Relaxed structures from a DFT study of SiH3CH3 adsorbed on Ni/Si-terminated NiSi(111) precovered with 1.9 acac per nm²

They can include metastable forms and reference structures, such as a clean host or a free molecule. Learned potentials proposed many of the starting structures, and made any amorphous part.

A slab (C16H27Ni56O6Si65), relaxed in rev-vdW-DF2 with the first 68 atoms held:
170
Lattice="12.7812 0 0 -2.3901 12.0786 0 0 0 27.5" pbc="T T F"
Si 12.391 1.375 6
Si 5.402 4.395 6
Si 11.195 7.415 6
Si 4.207 10.434 6
Ni 7.761 0.351 6.214
Ni 0.773 3.371 6.214
Ni 6.566 6.391 6.214
Ni -0.422 9.41 6.214
Si 2.795 2.331 6.349
Si 8.588 5.351 6.349
Si 1.6 8.37 6.349
Si 7.393 11.39 6.349
Si 8.068 2.721 6.425
Si 1.08 5.741 6.425
Si 6.873 8.76 6.425
Si -0.115 11.78 6.425
Ni 10.09 1.681 6.56
Ni 3.102 4.701 6.56
Ni 8.895 7.721 6.56
Ni 1.907 10.74 6.56
Si 5.46 0.657 6.774
Si 11.253 3.677 6.774
Si 4.265 6.697 6.774
Si 10.058 9.716 6.774
Ni 4.741 2.824 7.511
Ni 10.534 5.844 7.511
Ni 3.546 8.863 7.511
Ni 9.339 11.883 7.511
Ni 1.213 1.257 7.78
Ni 7.007 4.277 7.78
Ni 0.018 7.296 7.78
Ni 5.811 10.316 7.78
Si 7.483 0.404 8.517
Si 0.494 3.424 8.517
Si 6.288 6.443 8.517
Si -0.701 9.463 8.517
Ni 8.646 2.4 8.731
Ni 1.658 5.42 8.731
Ni 7.451 8.439 8.731
Ni 0.463 11.459 8.731
Si 10.668 1.36 8.866
Si 3.16 1.75 8.942
Si 3.68 4.379 8.866
Si 8.953 4.77 8.942
Si 9.473 7.399 8.866
Si 1.965 7.789 8.942
Si 2.485 10.419 8.866
Si 7.758 10.809 8.942
Ni 5.182 0.71 9.077
Ni 10.975 3.73 9.077
Ni 3.987 6.749 9.077
Ni 9.78 9.769 9.077
Si 6.345 2.706 9.291
Si -0.643 5.725 9.291
Si 5.15 8.745 9.291
Si -1.838 11.765 9.291
Ni -0.167 1.853 10.028
Ni 5.627 4.873 10.028
Ni -1.362 7.892 10.028
Ni 4.432 10.912 10.028
Ni 9.087 0.286 10.296
Ni 2.099 3.305 10.296
Ni 7.892 6.325 10.296
Ni 0.903 9.345 10.296
Si 8.368 2.453 11.033
Si 1.38 5.472 11.033
Si 7.173 8.492 11.033
Si 0.185 11.512 11.033
Ni 3.747 1.423 11.22
Ni 8.325 10.507 11.246
Ni 9.521 4.472 11.277
Ni 2.549 7.494 11.258
Si 5.766 0.374 11.403
Si 11.545 3.38 11.411
Si 4.047 3.774 11.445
Si 4.557 6.417 11.404
Si 9.834 6.843 11.379
Si 10.346 9.461 11.383
Si 2.86 9.829 11.425
Si 11.049 0.767 11.475
Ni -0.934 5.736 11.527
Ni 6.072 2.71 11.553
Ni 4.876 8.761 11.567
Ni -2.095 11.799 11.571
Si 1.457 1.726 11.763
Si 7.217 4.749 11.827
Si 0.271 7.727 11.817
Si 6.048 10.785 11.832
Ni 0.717 3.893 12.523
Ni -0.522 9.926 12.573
Ni 7.654 0.921 12.682
Ni 6.432 6.975 12.69
Ni 9.97 2.352 12.83
Ni 2.943 5.309 12.814
Ni 8.766 8.399 12.804
Ni 1.739 11.356 12.785
Ni 10.326 6.411 13.533
Si 3.431 1.329 13.612
Si 9.17 4.375 13.64
Ni 3.347 9.457 13.649
Si 8.065 10.449 13.632
Ni 11.673 0.413 13.685
Ni 4.605 3.415 13.653
Si 2.249 7.382 13.651
Ni 1.1 1.719 13.949
Si -0.556 5.282 13.869
Si 10.715 8.714 13.919
Si 11.906 2.805 14.035
Si 4.823 5.757 13.956
Ni -0.077 7.55 14.022
Si -1.344 11.57 14.01
Si 3.634 11.785 13.953
Si 6.691 2.511 14.09
Ni 6.894 4.757 14.086
Si 5.437 8.551 14.114
Ni 5.718 10.79 14.075
Si 9.459 0.648 14.209
Si 2.395 3.542 14.194
Si 8.202 6.728 14.202
Si 1.114 9.639 14.202
O 6.747 1.832 15.645
C 6.246 0.485 15.739
O 5.501 7.861 15.67
O 0.486 10.17 15.68
C -0.881 10.612 15.716
C 5.043 6.498 15.754
C 10.905 9.389 15.757
O 9.319 0.774 15.904
O 8.11 6.858 15.904
H 0.991 5.005 16.065
O -0.428 7.544 16.088
C 4.906 11.55 16.147
C 6.121 5.506 16.153
H 9.953 9.748 16.175
H 4.289 1.163 16.325
C 7.482 5.689 16.297
C 6.27 11.704 16.294
H 3.046 7.078 16.351
H 5.729 4.584 16.593
H 9.33 4.621 16.563
C -1.32 8.279 16.562
H 4.491 10.637 16.584
H 8.079 10.595 16.585
C 5.066 0.474 16.694
C 3.862 6.428 16.704
H 2.006 0.313 16.831
H 3.477 5.399 16.776
H 2.234 11.55 16.783
C -1.035 11.512 16.932
H -2.074 11.865 17.019
C 8.36 4.753 17.069
C 7.114 10.757 17.09
H 7.887 3.771 17.205
H 6.616 9.789 17.237
H 0.557 2.268 17.317
Si 0.436 4.734 17.434
H 11.727 4.823 17.384
H 5.391 0.821 17.691
H 4.163 6.765 17.711
H 9.873 7.693 17.817
C 10.922 8.018 17.933
H -0.755 10.98 17.857
H 2.058 2.926 18.005
C 0.962 3.026 18.004
H 8.57 5.198 18.058
H 7.331 11.217 18.07
H 0.95 5.786 18.366
H -1.285 7.238 18.446
H 10.906 8.944 18.527
H 0.593 2.811 19.018

A slab (C16H27Ni56O6Si65), relaxed in rev-vdW-DF2 with the first 68 atoms held:
170
Lattice="12.7812 0 0 -2.3901 12.0786 0 0 0 27.5" pbc="T T F"
Si 12.391 1.375 6
Si 5.402 4.395 6
Si 11.195 7.415 6
Si 4.207 10.434 6
Ni 7.761 0.351 6.214
Ni 0.773 3.371 6.214
Ni 6.566 6.391 6.214
Ni -0.422 9.41 6.214
Si 2.795 2.331 6.349
Si 8.588 5.351 6.349
Si 1.6 8.37 6.349
Si 7.393 11.39 6.349
Si 8.068 2.721 6.425
Si 1.08 5.741 6.425
Si 6.873 8.76 6.425
Si -0.115 11.78 6.425
Ni 10.09 1.681 6.56
Ni 3.102 4.701 6.56
Ni 8.895 7.721 6.56
Ni 1.907 10.74 6.56
Si 5.46 0.657 6.774
Si 11.253 3.677 6.774
Si 4.265 6.697 6.774
Si 10.058 9.716 6.774
Ni 4.741 2.824 7.511
Ni 10.534 5.844 7.511
Ni 3.546 8.863 7.511
Ni 9.339 11.883 7.511
Ni 1.213 1.257 7.78
Ni 7.007 4.277 7.78
Ni 0.018 7.296 7.78
Ni 5.811 10.316 7.78
Si 7.483 0.404 8.517
Si 0.494 3.424 8.517
Si 6.288 6.443 8.517
Si -0.701 9.463 8.517
Ni 8.646 2.4 8.731
Ni 1.658 5.42 8.731
Ni 7.451 8.439 8.731
Ni 0.463 11.459 8.731
Si 10.668 1.36 8.866
Si 3.16 1.75 8.942
Si 3.68 4.379 8.866
Si 8.953 4.77 8.942
Si 9.473 7.399 8.866
Si 1.965 7.789 8.942
Si 2.485 10.419 8.866
Si 7.758 10.809 8.942
Ni 5.182 0.71 9.077
Ni 10.975 3.73 9.077
Ni 3.987 6.749 9.077
Ni 9.78 9.769 9.077
Si 6.345 2.706 9.291
Si -0.643 5.725 9.291
Si 5.15 8.745 9.291
Si -1.838 11.765 9.291
Ni -0.167 1.853 10.028
Ni 5.627 4.873 10.028
Ni -1.362 7.892 10.028
Ni 4.432 10.912 10.028
Ni 9.087 0.286 10.296
Ni 2.099 3.305 10.296
Ni 7.892 6.325 10.296
Ni 0.903 9.345 10.296
Si 8.368 2.453 11.033
Si 1.38 5.472 11.033
Si 7.173 8.492 11.033
Si 0.185 11.512 11.033
Ni 3.749 1.415 11.193
Ni 2.564 7.492 11.206
Ni 9.518 4.484 11.276
Ni 8.333 10.501 11.271
Si 5.754 0.361 11.412
Si 11.034 0.786 11.393
Si 11.545 3.407 11.393
Si 4.053 3.773 11.428
Si 4.577 6.432 11.385
Si 9.831 6.854 11.397
Si 10.362 9.453 11.409
Si 2.855 9.836 11.441
Ni -2.115 11.802 11.539
Ni 6.066 2.705 11.554
Ni -0.91 5.759 11.572
Ni 4.87 8.771 11.565
Si 1.472 1.719 11.82
Si 7.207 4.755 11.826
Si 0.277 7.754 11.803
Si 6.049 10.782 11.833
Ni 0.729 3.859 12.552
Ni -0.526 9.987 12.577
Ni 7.629 0.922 12.692
Ni 6.437 6.987 12.698
Ni 9.934 2.338 12.785
Ni 2.947 5.334 12.776
Ni 1.733 11.341 12.841
Ni 8.842 8.413 12.875
Si 3.526 1.372 13.548
Ni 11.563 0.399 13.561
Ni 4.62 3.446 13.641
Si 9.134 4.36 13.633
Ni 10.312 6.391 13.57
Si 2.372 7.42 13.563
Ni 3.35 9.481 13.681
Si 8.011 10.417 13.667
Si -0.786 5.03 13.917
Si 4.825 5.778 13.947
Si -1.587 11.511 13.94
Si 11.872 2.673 13.955
Ni 0.041 7.183 13.956
Si 10.944 8.594 13.953
Si 3.627 11.793 13.981
Ni 1.145 1.707 14.15
Si 6.677 2.513 14.109
Ni 6.886 4.76 14.087
Si 5.42 8.542 14.139
Ni 5.691 10.776 14.069
Si 9.405 0.644 14.193
Si 2.448 3.61 14.153
Si 8.186 6.743 14.224
Si 1.061 9.515 14.17
H 1.691 1.087 15.408
O -1.68 10.883 15.512
O 6.697 1.852 15.674
O 5.483 7.847 15.696
C -1.413 9.485 15.678
C 6.235 0.491 15.765
C 5.038 6.477 15.759
O 9.287 0.854 15.881
O 8.092 6.845 15.921
C 0.149 9.413 15.936
O 0.376 7.064 15.987
C 6.113 5.487 16.164
C 4.918 11.595 16.206
H 4.226 1.082 16.311
H 0.54 3.99 16.338
C 7.472 5.677 16.314
H 3.035 7.031 16.299
C 6.272 11.794 16.345
Si 0.996 2.545 16.376
H 5.72 4.561 16.595
H 9.321 4.612 16.574
C 0.523 8.15 16.592
H 9.482 9.065 16.646
H 0.397 10.287 16.563
H 8.124 10.761 16.608
C 5.037 0.445 16.699
H 3.452 5.356 16.741
C 3.838 6.386 16.682
H 4.532 10.679 16.663
H 2.267 11.495 16.798
C 10.557 8.982 16.862
H 11.514 1.658 16.991
H 2.298 2.561 17.134
C 8.354 4.745 17.087
H 10.762 7.919 17.059
C 7.166 10.892 17.134
H 7.883 3.764 17.232
H 6.704 9.912 17.313
H 0.02 0.513 17.427
C -0.253 1.579 17.411
H 5.32 0.816 17.699
H 4.113 6.724 17.697
H 10.779 9.574 17.768
C 1.056 8.154 17.992
H 1.963 8.78 18.038
H 8.569 5.2 18.07
H 7.397 11.374 18.101
H 1.29 7.136 18.326
H -0.259 1.969 18.441
H 0.319 8.616 18.667

A slab (C16H27Ni56O6Si65), relaxed in rev-vdW-DF2 with the first 68 atoms held:
170
Lattice="12.7812 0 0 -2.3901 12.0786 0 0 0 27.5" pbc="T T F"
Si 12.391 1.375 6
Si 5.402 4.395 6
Si 11.195 7.415 6
Si 4.207 10.434 6
Ni 7.761 0.351 6.214
Ni 0.773 3.371 6.214
Ni 6.566 6.391 6.214
Ni -0.422 9.41 6.214
Si 2.795 2.331 6.349
Si 8.588 5.351 6.349
Si 1.6 8.37 6.349
Si 7.393 11.39 6.349
Si 8.068 2.721 6.425
Si 1.08 5.741 6.425
Si 6.873 8.76 6.425
Si -0.115 11.78 6.425
Ni 10.09 1.681 6.56
Ni 3.102 4.701 6.56
Ni 8.895 7.721 6.56
Ni 1.907 10.74 6.56
Si 5.46 0.657 6.774
Si 11.253 3.677 6.774
Si 4.265 6.697 6.774
Si 10.058 9.716 6.774
Ni 4.741 2.824 7.511
Ni 10.534 5.844 7.511
Ni 3.546 8.863 7.511
Ni 9.339 11.883 7.511
Ni 1.213 1.257 7.78
Ni 7.007 4.277 7.78
Ni 0.018 7.296 7.78
Ni 5.811 10.316 7.78
Si 7.483 0.404 8.517
Si 0.494 3.424 8.517
Si 6.288 6.443 8.517
Si -0.701 9.463 8.517
Ni 8.646 2.4 8.731
Ni 1.658 5.42 8.731
Ni 7.451 8.439 8.731
Ni 0.463 11.459 8.731
Si 10.668 1.36 8.866
Si 3.16 1.75 8.942
Si 3.68 4.379 8.866
Si 8.953 4.77 8.942
Si 9.473 7.399 8.866
Si 1.965 7.789 8.942
Si 2.485 10.419 8.866
Si 7.758 10.809 8.942
Ni 5.182 0.71 9.077
Ni 10.975 3.73 9.077
Ni 3.987 6.749 9.077
Ni 9.78 9.769 9.077
Si 6.345 2.706 9.291
Si -0.643 5.725 9.291
Si 5.15 8.745 9.291
Si -1.838 11.765 9.291
Ni -0.167 1.853 10.028
Ni 5.627 4.873 10.028
Ni -1.362 7.892 10.028
Ni 4.432 10.912 10.028
Ni 9.087 0.286 10.296
Ni 2.099 3.305 10.296
Ni 7.892 6.325 10.296
Ni 0.903 9.345 10.296
Si 8.368 2.453 11.033
Si 1.38 5.472 11.033
Si 7.173 8.492 11.033
Si 0.185 11.512 11.033
Ni 3.747 1.424 11.221
Ni 8.325 10.507 11.246
Ni 9.521 4.471 11.276
Ni 2.548 7.494 11.26
Si 5.766 0.373 11.403
Si 11.545 3.38 11.411
Si 4.047 3.775 11.444
Si 4.557 6.418 11.403
Si 9.834 6.843 11.379
Si 10.347 9.461 11.383
Si 2.86 9.829 11.425
Si 11.049 0.767 11.474
Ni -0.933 5.735 11.528
Ni 6.072 2.709 11.553
Ni 4.875 8.761 11.567
Ni -2.096 11.799 11.57
Si 1.458 1.725 11.76
Si 7.218 4.748 11.826
Si 0.27 7.727 11.82
Si 6.048 10.785 11.832
Ni 0.717 3.893 12.522
Ni -0.521 9.926 12.573
Ni 7.654 0.921 12.682
Ni 6.433 6.975 12.689
Ni 9.97 2.353 12.83
Ni 2.943 5.31 12.813
Ni 8.766 8.399 12.804
Ni 1.739 11.354 12.785
Ni 10.328 6.413 13.535
Si 3.43 1.324 13.612
Si 9.173 4.377 13.639
Si 8.065 10.449 13.631
Ni 11.671 0.413 13.683
Ni 4.606 3.413 13.651
Si 2.248 7.383 13.653
Ni 3.345 9.456 13.651
Ni 1.099 1.717 13.943
Si -0.554 5.283 13.872
Si 10.716 8.716 13.92
Si 11.906 2.804 14.037
Si 4.825 5.757 13.952
Ni -0.075 7.551 14.028
Si -1.346 11.569 14.006
Si 3.634 11.785 13.952
Si 6.693 2.511 14.089
Ni 6.895 4.756 14.085
Si 5.438 8.552 14.112
Ni 5.719 10.79 14.074
Si 9.459 0.648 14.209
Si 2.397 3.536 14.181
Si 8.202 6.727 14.201
Si 1.112 9.642 14.207
O 6.748 1.832 15.644
C 6.246 0.485 15.738
C 5.043 6.499 15.749
O 5.503 7.861 15.668
O 0.482 10.176 15.685
C -0.885 10.62 15.717
C 10.901 9.398 15.76
O 9.318 0.774 15.903
O 8.108 6.856 15.903
O -0.438 7.546 16.105
C 4.906 11.55 16.145
H 1.051 4.8 16.155
C 6.118 5.506 16.151
H 9.947 9.758 16.169
H 4.291 1.166 16.328
C 7.48 5.687 16.295
H 3.048 7.084 16.342
C 6.27 11.704 16.293
H 5.725 4.584 16.59
H 9.325 4.615 16.561
C -1.341 8.278 16.563
H 4.49 10.637 16.583
H 8.078 10.597 16.587
C 5.067 0.474 16.694
C 3.86 6.429 16.696
H 1.992 0.333 16.823
H 3.471 5.401 16.761
H 2.233 11.551 16.781
C -1.048 11.53 16.926
H -2.086 11.887 17.002
C 8.356 4.75 17.068
C 7.113 10.758 17.091
H 7.881 3.769 17.206
H 6.615 9.79 17.238
H 11.68 4.717 17.301
Si 0.369 4.512 17.462
H 5.393 0.818 17.691
H 4.162 6.762 17.704
H 0.609 3.073 17.792
H 9.79 7.754 17.769
C 10.857 7.999 17.914
H -0.774 11.004 17.857
H 8.568 5.196 18.056
H 7.33 11.219 18.07
H -1.417 7.161 18.405
H 1.034 6.672 18.503
H 10.897 8.899 18.546
C 1.063 5.618 18.816
H 2.107 5.356 19.036
H 0.485 5.512 19.746

A slab (C16H27Ni56O6Si65), relaxed in rev-vdW-DF2 with the first 68 atoms held:
170
Lattice="12.7812 0 0 -2.3901 12.0786 0 0 0 27.5" pbc="T T F"
Si 12.391 1.375 6
Si 5.402 4.395 6
Si 11.195 7.415 6
Si 4.207 10.434 6
Ni 7.761 0.351 6.214
Ni 0.773 3.371 6.214
Ni 6.566 6.391 6.214
Ni -0.422 9.41 6.214
Si 2.795 2.331 6.349
Si 8.588 5.351 6.349
Si 1.6 8.37 6.349
Si 7.393 11.39 6.349
Si 8.068 2.721 6.425
Si 1.08 5.741 6.425
Si 6.873 8.76 6.425
Si -0.115 11.78 6.425
Ni 10.09 1.681 6.56
Ni 3.102 4.701 6.56
Ni 8.895 7.721 6.56
Ni 1.907 10.74 6.56
Si 5.46 0.657 6.774
Si 11.253 3.677 6.774
Si 4.265 6.697 6.774
Si 10.058 9.716 6.774
Ni 4.741 2.824 7.511
Ni 10.534 5.844 7.511
Ni 3.546 8.863 7.511
Ni 9.339 11.883 7.511
Ni 1.213 1.257 7.78
Ni 7.007 4.277 7.78
Ni 0.018 7.296 7.78
Ni 5.811 10.316 7.78
Si 7.483 0.404 8.517
Si 0.494 3.424 8.517
Si 6.288 6.443 8.517
Si -0.701 9.463 8.517
Ni 8.646 2.4 8.731
Ni 1.658 5.42 8.731
Ni 7.451 8.439 8.731
Ni 0.463 11.459 8.731
Si 10.668 1.36 8.866
Si 3.16 1.75 8.942
Si 3.68 4.379 8.866
Si 8.953 4.77 8.942
Si 9.473 7.399 8.866
Si 1.965 7.789 8.942
Si 2.485 10.419 8.866
Si 7.758 10.809 8.942
Ni 5.182 0.71 9.077
Ni 10.975 3.73 9.077
Ni 3.987 6.749 9.077
Ni 9.78 9.769 9.077
Si 6.345 2.706 9.291
Si -0.643 5.725 9.291
Si 5.15 8.745 9.291
Si -1.838 11.765 9.291
Ni -0.167 1.853 10.028
Ni 5.627 4.873 10.028
Ni -1.362 7.892 10.028
Ni 4.432 10.912 10.028
Ni 9.087 0.286 10.296
Ni 2.099 3.305 10.296
Ni 7.892 6.325 10.296
Ni 0.903 9.345 10.296
Si 8.368 2.453 11.033
Si 1.38 5.472 11.033
Si 7.173 8.492 11.033
Si 0.185 11.512 11.033
Ni 3.748 1.422 11.217
Ni 8.325 10.507 11.247
Ni 9.518 4.472 11.277
Ni 2.549 7.494 11.255
Si 5.767 0.374 11.402
Si 11.542 3.382 11.405
Si 4.046 3.772 11.445
Si 4.558 6.418 11.403
Si 9.834 6.844 11.383
Si 10.346 9.46 11.386
Si 2.86 9.829 11.425
Si 11.048 0.767 11.474
Ni -0.933 5.736 11.531
Ni 6.073 2.711 11.553
Ni 4.875 8.762 11.566
Ni -2.096 11.8 11.57
Si 1.46 1.725 11.762
Si 7.216 4.75 11.827
Si 0.271 7.728 11.818
Si 6.049 10.785 11.833
Ni 0.716 3.888 12.511
Ni -0.523 9.927 12.574
Ni 7.653 0.922 12.682
Ni 6.43 6.977 12.693
Ni 9.969 2.354 12.829
Ni 2.941 5.307 12.811
Ni 8.767 8.399 12.81
Ni 1.74 11.359 12.782
Ni 10.327 6.412 13.539
Si 3.43 1.332 13.608
Si 9.168 4.378 13.641
Si 2.254 7.387 13.646
Ni 3.346 9.461 13.65
Si 8.067 10.451 13.635
Ni 11.669 0.416 13.685
Ni 4.602 3.416 13.652
Ni 1.101 1.716 13.944
Si -0.55 5.282 13.876
Si 10.718 8.713 13.929
Si 11.912 2.81 14.021
Si 4.818 5.759 13.953
Ni -0.068 7.552 14.025
Si -1.354 11.568 14.009
Si 3.634 11.787 13.954
Si 6.688 2.513 14.089
Ni 6.888 4.758 14.085
Si 5.432 8.551 14.119
Ni 5.718 10.79 14.075
Si 9.456 0.648 14.205
Si 2.389 3.543 14.203
Si 8.199 6.726 14.208
Si 1.113 9.648 14.203
O 6.746 1.835 15.643
C 6.246 0.487 15.739
O 5.481 7.86 15.675
O 0.489 10.191 15.679
C -0.883 10.621 15.718
C 5.019 6.497 15.753
C 10.918 9.385 15.769
O 9.316 0.783 15.899
O 8.093 6.85 15.908
O -0.385 7.558 16.08
C 4.908 11.555 16.15
C 6.094 5.506 16.156
H 9.966 9.729 16.199
H 4.29 1.165 16.329
C 7.457 5.682 16.295
H 3.026 7.097 16.335
C 6.271 11.714 16.297
H 5.7 4.583 16.594
H 9.296 4.6 16.561
C -1.278 8.281 16.566
H 4.495 10.642 16.59
H 8.083 10.61 16.588
C 5.067 0.477 16.696
H 3.418 5.403 16.741
C 3.824 6.426 16.689
H 1.968 0.35 16.811
H 2.236 11.553 16.786
C -1.046 11.53 16.927
H 11.634 4.911 16.995
H -2.092 11.857 17.02
H 11.553 1.85 17.108
C 8.328 4.74 17.068
C 7.12 10.774 17.096
H 7.847 3.762 17.206
H 1.061 3.934 17.208
H 6.625 9.806 17.253
H 5.393 0.824 17.692
H 4.119 6.742 17.704
Si -0.288 4.038 17.847
H 9.949 7.673 17.857
C 10.997 8.012 17.948
H -0.743 11.014 17.854
C 11.704 2.35 18.076
H 8.543 5.185 18.056
H 7.342 11.242 18.071
H -1.189 7.237 18.445
H 10.982 8.936 18.547
H 10.719 2.446 18.556
H 12.334 1.706 18.708
H -0.12 4.717 19.173
